DFT results

* MnFeCoNi (space group P2/m), under biaxial strain of -1.5% in the (001) plane: DFT-PBE electronic DOS in a window of about ±0.2 eV centered on the Fermi energy 1.517 states/eV per atom, Fermi-surface average of vF 2.228 10⁵ m/s, spin polarization near EF 8.73 %, largest local magnetic moment (spin contribution) 1.987 Bohr magnetons, energy relative to the unstrained structure 2.823 meV per atom, average in-plane stress (σxx + σyy)/2 (tensile > 0) -4.667 GPa
* WTiV2Si4 (space group Pmm2), (100)-plane biaxial strain: -2.25%, cell clamped out of plane: WC electronic DOS in a window of about ±0.2 eV centered on the Fermi energy 0.449 states/eV per atom
* MnS (space group P63/mmc), uniaxial [0001] strain of -3.6%, laterally clamped: DFT-PBE (remark: doubtful) electronic DOS in a window of about ±0.2 eV centered on the Fermi energy 0.118 states/eV per atom
* MnVS4 (space group Cmmm): revPBE electronic DOS in a window of about ±0.2 eV centered on the Fermi energy 0.676 states/eV per atom, spin polarization near EF -21.30 %, largest local magnetic moment (spin contribution) 1.816 Bohr magnetons
* GaGeSbTe4 (space group I-4m2): DFT-PBEsol electronic DOS in a window of about ±0.2 eV centered on the Fermi energy 0.490 states/eV per atom
* Cu4Ag2GaSn (space group Amm2), (010)-plane biaxial strain: +2%, cell clamped out of plane: DFT-PBEsol electronic DOS in a window of about ±0.2 eV centered on the Fermi energy 0.273 states/eV per atom, energy relative to the unstrained structure 9.039 meV per atom, average in-plane stress (σxx + σyy)/2 (tensile > 0) 4.756 GPa
* CrNbSe4, sheet, strained -1.2% along both in-plane axes: revPBE electronic DOS in a window of about ±0.2 eV centered on the Fermi energy 0.252 states/eV per atom, spin polarization near EF 22.14 %, largest local magnetic moment (spin contribution) 2.824 Bohr magnetons
* epsilon-TiH2 (space group I4/mmm): DFT-r2SCAN electronic DOS in a window of about ±0.2 eV centered on the Fermi energy 0.328 states/eV per atom, Fermi-surface average of vF 2.812 10⁵ m/s
* CdSnSb2 (space group P3m1): DFT-r2SCAN electronic DOS in a window of about ±0.2 eV centered on the Fermi energy 0.217 states/eV per atom
* CoNiAl (space group I4mm), uniaxial strain ∥ [110]: +3%: DFT-PBE electronic DOS in a window of about ±0.2 eV centered on the Fermi energy 1.364 states/eV per atom, Fermi-surface average of vF 1.894 10⁵ m/s, spin polarization near EF -64.33 %, largest local magnetic moment (spin contribution) 1.041 Bohr magnetons, energy relative to the unstrained structure 4.710 meV per atom, uniaxial normal stress (compression negative) 4.558 GPa
* ZrTiSe2Te2 (space group P2/m), under biaxial strain of -1.6% in the (001) plane: DFT (LDA) electronic DOS in a window of about ±0.2 eV centered on the Fermi energy 0.320 states/eV per atom, energy relative to the unstrained structure 3.634 meV per atom, average in-plane stress (σxx + σyy)/2 (tensile > 0) -1.485 GPa
* BaSiN2 (space group P-6m2), using the PbSiN2 cell parameters: DFT-PBEsol electronic DOS in a window of about ±0.2 eV centered on the Fermi energy 0.616 states/eV per atom, Fermi-surface average of vF 4.304 10⁵ m/s
* Li2PdAl (space group F-43m), using the Li2AgAl cell parameters: DFT-r2SCAN electronic DOS in a window of about ±0.2 eV centered on the Fermi energy 0.377 states/eV per atom, Fermi-surface average of vF 8.557 10⁵ m/s
* CoNiCu (space group P3m1), uniaxial strain ∥ [1-100]: -3%: DFT-PBEsol electronic DOS in a window of about ±0.2 eV centered on the Fermi energy 1.112 states/eV per atom, Fermi-surface average of vF 2.950 10⁵ m/s, spin polarization near EF -68.24 %, largest local magnetic moment (spin contribution) 1.622 Bohr magnetons
* Mn2IrCo (space group C2/m), at 7.5 GPa: DFT-PBEsol (remark: not the ground state) electronic DOS in a window of about ±0.2 eV centered on the Fermi energy 1.439 states/eV per atom, Fermi-surface average of vF 2.891 10⁵ m/s, spin polarization near EF -9.07 %, largest local magnetic moment (spin contribution) 0.333 Bohr magnetons
* Pb2ZrNbO6 (space group P4mm), at 7.5 GPa: revTPSS electronic DOS in a window of about ±0.2 eV centered on the Fermi energy 0.391 states/eV per atom
* FeCo2Te4 (space group C2/m), at 2.5 GPa: r2SCAN+rVV10 electronic DOS in a window of about ±0.2 eV centered on the Fermi energy 0.351 states/eV per atom, spin polarization near EF -3.50 %, largest local magnetic moment (spin contribution) 2.502 Bohr magnetons
* HfZrN2 (space group P-6m2), +1.5% biaxial strain in the (10-10) plane: vdW-DF-C09 electronic DOS in a window of about ±0.2 eV centered on the Fermi energy 0.279 states/eV per atom, energy relative to the unstrained structure 9.330 meV per atom, average in-plane stress (σxx + σyy)/2 (tensile > 0) 8.170 GPa
* Pd2Ni2GeSi3 (space group Pm), (001)-plane biaxial strain: +3%, cell clamped out of plane: optB86b-vdW electronic DOS in a window of about ±0.2 eV centered on the Fermi energy 0.299 states/eV per atom
* MgCuZn (space group Imma): DFT-PBEsol electronic DOS in a window of about ±0.2 eV centered on the Fermi energy 0.240 states/eV per atom
* RhCo (space group P-6m2), under biaxial strain of -1% in the (0001) plane: DFT-PBE electronic DOS in a window of about ±0.2 eV centered on the Fermi energy 1.048 states/eV per atom, Fermi-surface average of vF 3.741 10⁵ m/s, spin polarization near EF -27.74 %, largest local magnetic moment (spin contribution) 2.003 Bohr magnetons, energy relative to the unstrained structure 4.212 meV per atom, average in-plane stress (σxx + σyy)/2 (tensile > 0) -4.888 GPa
* Ti2NbN3 (space group P-3m1), +0.8% biaxial strain in the (0001) plane: DFT-PBE electronic DOS in a window of about ±0.2 eV centered on the Fermi energy 0.440 states/eV per atom
* PtIrGeSi (space group Pmn21), uniaxial [010] strain of +2%, laterally clamped: r2SCAN+rVV10 electronic DOS in a window of about ±0.2 eV centered on the Fermi energy 0.147 states/eV per atom
* RuCoNiGe6 (space group Imm2): DFT-PBEsol electronic DOS in a window of about ±0.2 eV centered on the Fermi energy 0.439 states/eV per atom